* InSb(110) surface without adsorbates, neutral Zn atom on In's site, surface cell area 1.80 nm²: HSE06-D3(BJ)//r2SCAN+rVV10 (remark: r2SCAN+rVV10 missed its lab check; its electronic state is in doubt) E(top layer) − E(layer 6) -0.11 eV, E_seg (layer 6 → layer 2), negative if favorable 0.10 eV, E(layer 3) − E(layer 6) -0.01 eV, fourth-layer segregation energy, referenced to the sixth layer, negative if favourable -0.02 eV
* HfZrO4 (Pc), W on Hf's site next to a vacancy of O, an ordered alloy, in its lowest form at each charge: HSE06 hybrid DFT (remark: not checked against measurements) (+4/+3) thermodynamic transition level above the valence band edge 2.99 eV
* first intermediate in the aqueous cleavage of the Si-Sn bond of SiH2(OH)-SnH3 (a cluster model of SiGeSn) by F⁻, 3 further explicit waters, etchant at 1 mol/L, associative path; at this point: adduct: ωB97M-V/SMD//B3LYP-D4 Si-Sn Wiberg bond order (bond to the leaving group) 0.91, q_IAO(central Si) 0.89 e, IAO charge on the leaving Sn 0.38 e, WBI(Si–F, new bond) 0.37
* amorphous InGaZnO4, O atom (bonded to 2 In and 2 Zn; 3.47 Å from the defect) at an O vacancy with one H 2.7 Å away (charge -1; as H on metal; the missing O was bonded to 1 In and 3 Zn; the metals nearest to the vacant site are In at 1.4 Å, Zn at 2.2 Å, Zn at 2.4 Å, Zn at 3.0 Å and In at 3.2 Å): r2SCAN meta-GGA (remark: not checked against measurements; a learned potential made the glass; metals trap two of the electrons, and in HSE06 such forms are almost never as stable as charge +1; includes a lasting rearrangement of the glass; without the cell's charged background, about 0.2 eV higher per unit of positive charge; with the core hole its sign may differ) ΔEB(O 1s, initial state) with respect to the pristine-film O average -0.19 eV, initial-state O 1s core-level binding energy shift relative to the same atom in the defect-free structure -0.41 eV
* Co (No. 194), boron atoms inserted at random interstitial positions, 6.2 per 100 host sites, ferromagnetic initial configuration: DFT (PBEsol) (remark: many defects may have changed form on relaxing; not fully relaxed) theoretical density 9.18 g/cm3, volumetric strain with respect to the ideal crystal with an equal number of sites (error bar of at least 0.5 percentage points) 4.3 %
* rearranged OH-bearing amorphous Al2O3 surface at an adsorbed HCl coverage of 0.9 nm⁻², surface unit cell of 1.11 nm²: r2SCAN+rVV10 (remark: a rebuilt layer, which a real surface needn't reach; from a provisional projection; one patch of a glass that a learned potential made) mean ICOBI per H–O bond, added H with 1 O neighbours 0.69
* a single N adatom on Ir(110): transition-state theory on RPBE with PBEsol's prefactor (remark: the same calculation in r2SCAN+rVV10 missed its lab check on barriers) site-to-site jump frequency per path along the second-easiest direction at 25 °C 4.6e-10 s⁻¹, site-to-site jump frequency per path along the second-easiest direction at 100 °C 1.4e-05 s⁻¹, site-to-site jump frequency per path along the second-easiest direction at 250 °C 1.9 s⁻¹, site-to-site jump frequency per path along the second-easiest direction at 400 °C 1300 s⁻¹
* clean Ni(111), ordered monolayer of the phosphonic acid C12H27O3P (R-PO(OH)2 → RPO3H* + ½ H2, R = dodecyl), surface density 3.21 molecules per nm², 1 in each cell: BEEF-vdW on rev-vdW-DF2 geometries (remark: not checked against measurements; uncertain by about 0.2 μB) spin moment change Δms of the FM slab on coating 0.3 μB per molecule
* cubic BN, pair made of O replacing N and S replacing N (O_{N}–S_{N}), charge +1, spin 1/2, about Cs symmetry, nucleus: B with 2 N at 1.47 Å and 1 S at 1.70 Å, with the most spin: HSE06 hybrid DFT (remark: this charge is never the stable one; in a test radical the isotropic part was over 25% off the all-electron value) isotropic component of the boron-11 hyperfine interaction 60.8 MHz, ¹¹B anisotropic hyperfine constant b (A∥ = a + 2b) 38.3 MHz
* gallium zinc oxide (amorphous, 2 Ga per 1 Zn), O atom (bonded to 2 Ga and 1 Zn; 3.36 Å from the defect) at an O vacancy (charge 0; the missing O was bonded to 2 Ga and 1 Zn; nearest metals Zn at 1.3 Å, Ga at 1.6 Å, Ga at 2.8 Å, Ga at 3.2 Å and Ga at 3.5 Å): r2SCAN meta-GGA (remark: such values missed their lab check; a learned potential made the glass; includes a lasting rearrangement of the glass) ¹⁷O quadrupolar coupling constant C_Q -5.34 MHz, EFG asymmetry parameter η 0.87
* t-Te, substitutional Bi (Bi_{Te}): r2SCAN+rVV10 with HSE06 band edges (remark: this method missed its lab check) most positive stable charge state 0.00 e, lower end of the stable charge-state range -1 e
* amorphous In-Ga oxide (In:Ga = 1:2), O atom (neighbours Ga at 1.86 Å (which has 5 O), Ga at 1.89 Å (6 O), Ga at 1.94 Å (5 O)), defect-free, quenched sample 2, 1 eV broadening, energy scale calibrated to ZnO's measured peak: r2SCAN with a full core hole (remark: such values missed their lab check; a learned potential made the glass) O K-edge absorption onset at a cross section of 0.25 Mb 532.78 eV, O K-edge XAS intensity-weighted average energy (IWAE, 528–548 eV) 538.87 eV, O K-edge XAS peak position (1st of 3 peaks) 534.3 eV, energy position of oxygen K-edge XANES peak 2 of 3 539.4 eV, E_peak (O K-edge absorption, peak 3 of 3) 544.7 eV
* intermetallic IrAl (No. 221), freestanding [111]-oriented nanowire, 2 nm in diameter,, 122 atoms per unit cell, composition Al61Ir61: PBEsol on rescaled r2SCAN geometries g(EF), electronic density of states per atom at the Fermi level 0.257 states/(eV atom)
* SiH3Cl(ads) on CoSi2(111) (Si-term., 1.8 PF3/nm² preadsorbed), 1.12 nm² surface supercell: RPBE//rev-vdW-DF2 (remark: the same calculation in rev-vdW-DF2 missed its lab check on clean surfaces) adsorption energy, with more negative values meaning stronger binding 0.15 eV, adsorption energy difference from the bare surface (positive if weaker) 0.01 eV
* clean monoclinic ZrO2(-111) slab, O atom (bonded to O, and to O of the surface) of intact adsorbed O3, areal coverage of 0.75 per square nanometer: r2SCAN on r2SCAN+rVV10 geometries (remark: less sure, as electrons probably drifted into a level that the hole pulls down) O Bader charge (core-hole state, incl. hole charge) 0.05 e, core-hole-induced increase in the adsorbate's Bader electron count (overestimates CT) 0.61
* NH2 on clean Re(0001), associative (non-dissociative) adsorption at 0.95 nm⁻²: rev-vdW-DF2 (remark: the same calculation in r2SCAN+rVV10 missed its lab check) Ead (negative values indicate attraction to the surface) -3.38 eV
* amorphous 1:3:6 indium-gallium-zinc oxide, Ga atom (with a share of the trapped electrons; neighbours O at 1.89, 1.93 and 1.95 Å; nearest metal Zn at 2.55 Å; 2.29 Å from the defect) at interstitial H (charge -1; as a hydroxyl; nearest metals Ga at 2.3 Å, Zn at 2.3 Å, Zn at 2.6 Å, Zn at 2.7 Å and Zn at 2.8 Å): LAK ΔSCF on r2SCAN geometries (remark: not checked against measurements; a learned potential made the glass; metals trap two of the electrons, and in HSE06 such forms are almost never as stable as charge +1; without the cell's charged background, about 0.2 eV higher per unit of positive charge) ΔBE(Ga 2p) relative to the Ga mean in the defect-free film -0.47 eV
* anatase (TiO2), Cu interstitial (Cu_{i}), most stable configuration on the diffusion path: HSE06 hybrid DFT (remark: not checked against measurements) lowest diagonal component of the elastic dipole tensor in its principal axes, for charge state +1 and a Fermi level at the valence band edge (positive if it swells the crystal) 7.4 eV, middle principal elastic dipole moment at charge +1, Fermi level at VBM (sign convention: positive expands the crystal) 9.2 eV, highest principal component of the elastic dipole tensor, P_max (charge state +1, Fermi level at the valence band maximum, positive for expansion of the host) 9.2 eV
* a shorted capacitor of polar (Pca21) HfO2 (001) between Mo(110) electrodes, 8 cation planes thick, bcc Mo strained to fit the film, abrupt single-domain model, polarization counted from cubic fluorite, with 1/2 O added for each outermost cation at its top interface, polarized toward the top interface: RPBE on r2SCAN+rVV10 geometries (remark: not checked against measurements) change in electron barrier height at the top interface relative to the stoichiometric interface -0.66 eV
* NH2/H-terminated Si(100)-(2×1) (one of each per dimer, all NH2 on the same side of the dimer row), surface Si atom (bonded to N and 2 Si, and to F of the adsorbate; 1.7 Å below the adsorbate-free surface's top heavy atom) beside reacted SF6 (split into F4S (with no bond to the surface) and 2 × F (on Si)), areal coverage of 0.85 per square nanometer: HSE06 ΔSCF on r2SCAN+rVV10 geometries (remark: its lab check passed, but had no case like this; other products may be lower) BE(Si 2p3/2) relative to E_vac of the surface prior to adsorption (single-line experimental calibration) 105.11 eV, ΔEB(Si 2p3/2) relative to the substrate line 1.75 eV
* Ta-N cleavage by F⁻(aq) in TaO(OH)2-NHTaO(OH)2 (oxidized Ta nitride surface, cluster model), 3 added explicit waters, c(etchant) = 1 mol/L, via initial addition of the new group to the metal: LC-ωPBE-D3(BJ)/SMD//B3LYP-D4 (remark: this method missed its lab check; the change with temperature is unreliable; the metal has fewer neighbors than in many solids, so may react far more easily than its film; the metal may hold too few waters; ωB97M-V's barriers on metals are below measured ones; forms with a further bridge, which can be much lower, were left out) lg(k/s⁻¹) per bond from Eyring theory at 80 °C and c(etchant) = 1 mol/L 6.4
* reaction Sc(cyclo[CCHCHCHCH])* → Sc* + cyclo[CCHCHCHCH]* on Sc/Si-terminated ScSi(010) (axes c < a < b): harmonic transition-state theory on r2SCAN+rVV10//rev-vdW-DF2 (remark: the same calculation in rev-vdW-DF2 missed its lab check on barriers; the saddle has no imaginary mode on a rigid slab; DFT didn't follow the whole path) log10 k_fwd (s⁻¹) at 200 °C -8.8, log10 k_fwd (s⁻¹) at 300 °C -5.1, log10 k_fwd (s⁻¹) at 400 °C -2.4, log10(k_rev/s⁻¹) at 300 °C, per site at unit coverages 9.1
* RhSi (rhodium silicide) (No. 62), Hf diffusion by exchange with a vacancy, substitutional on the Rh site, paired with a Rh vacancy, b < a < c setting: r2SCAN meta-GGA (remark: not checked against measurements; an upper bound; activation energies built on it missed their lab check) energy barrier for migration parallel to [010] 2.94 eV, upper bound on Em for in-plane migration in (001) 3.13 eV, upper-bound activation energy for migration in three dimensions 3.67 eV, maximum saddle-point energy of the dopant-moving jumps, with the lowest dopant–vacancy pair as zero 1.88 eV
* V_O with added S near the a-HfO2/a-In2O3 interface, within non-crystalline In2O3, 6.5 Å from interface no. 1: HSE06 hybrid DFT (remark: one site in one model; a lower structure may be missing; not checked against measurements) passivation energy referenced to crystalline orthorhombic S8, negative when exothermic, with EF at mid-gap of amorphous In2O3 0.20 eV, passivation energy, H2S in and H2 out, exothermic < 0, Fermi level at amorphous In2O3 mid-gap 0.63 eV
* CuAu-I ordered InGaAs2, Ti replacing Ga (Ti_{Ga}), overall spin moment 0 μB when the defect charge is +1, 1 μB when it is 0: HISS (remark: a lower electronic state was found; one charge would lose its carrier to a band; such values missed their lab check) emission FWHM at 0 K for electron capture in charge state +1 0.16 eV
* amorphous 2:1:3 indium-gallium-zinc oxide, O atom (bonded to 2 In and 1 Ga; to 2 In, 1 Ga and 1 Zn without the defect; 1.72 Å from the defect) at interstitial H (charge +1; as a hydroxyl; nearest metals In at 2.6 Å, Ga at 2.6 Å, In at 2.7 Å, In at 3.1 Å and In at 3.2 Å): r2SCAN meta-GGA (remark: such values missed their lab check; a learned potential made the glass; includes a lasting rearrangement of the glass; the sign means little, as η is near 1) ¹⁷O quadrupolar coupling constant C_Q -3.75 MHz, EFG asymmetry parameter η 0.90
* amorphous In-Ga-Zn oxide (In:Ga:Zn = 1:1:2), O atom (bonded to 3 In and 1 Zn at 2.03 to 2.39 Å), defect-free, quenched sample 8: LAK on r2SCAN geometries (remark: such values missed their lab check; a learned potential made the glass) ¹⁷O quadrupolar coupling constant C_Q 1.80 MHz
* periclase (MgO), pair made of Ga replacing Mg and a H interstitial (Ga_{Mg}–H_{i}), charge -2, atom: O with 5 Mg at 1.90 to 2.24 Å and 1 Ga at 2.32 Å, 2.1 Å from the defect: HSE06 ΔSCF on r2SCAN geometries (remark: such values missed their lab check) O 1s XPS chemical shift relative to the defect-free host -2.02 eV
* zinc blende BAs, diffusion of interstitial Ti, path: the lowest for long-range travel, charge +1: DFT (PBEsol) (remark: a change of spin could lower the barrier; not checked against measurements) lowest principal value of the elastic dipole difference, saddle point minus orientation-averaged ground state (positive = expansive) -6.0 eV, middle principal value of the elastic dipole difference between the transition state and the orientational average of the ground state, positive for expansion 9.2 eV, largest principal value of the saddle-point elastic dipole tensor relative to the orientationally averaged ground-state dipole tensor (positive for lattice expansion) 13.3 eV
* the aqueous cleavage of the Sn-O bond of Sn(CH3)2(OH)-OSn(OH)2CH3 (a cluster model of a tin-oxo resist) by H3PO4, 3 further explicit waters, etchant at 1 mol/L, a path on which the metal first binds the new group: LC-ωPBE-D3(BJ)/SMD//B3LYP-D4 (remark: this method missed its lab check; rough, as its top isn't a saddle; the metal has fewer neighbors than in many solids, so may react far more easily than its film; the metal may hold too few waters; ωB97M-V's barriers on metals are below measured ones; forms with a further bridge, which can be much lower, were left out) activation free energy at 25 °C (largest rise from the reactants or any earlier minimum) 30.7 kJ/mol, lg(k/s⁻¹) per bond from Eyring theory at 25 °C and c(etchant) = 1 mol/L 7.4
* reaction Al(C2H5)3* → Al(C2H5)2* + C2H5* on Al/Sc-terminated Al3Sc(111) precovered with 3.4 N(CH3)2 per nm², 1.16 nm² surface supercell: rev-vdW-DF2 (remark: this method missed its lab check on clean surfaces' barriers; the layer rearranges into a higher form than its reference, and a lower one may exist; any barrier to entering the layer is left out) TS energy vs. gas-phase reactant 0.20 eV
* lone scandium adatom on suspended monolayer 1H-WS2 with one oxygen dopant replacing an S atom of the upper face, as-landed position, atom supplied from below: r2SCAN+rVV10 Bader effective charge of Sc, positive for electron loss 1.06 e, Hirshfeld moment on Sc 1.52 μB, net spin moment 3 μB, nearest-neighbour Sc–S distance 2.53 angstrom, nearest-neighbour Sc–W distance 3.32 angstrom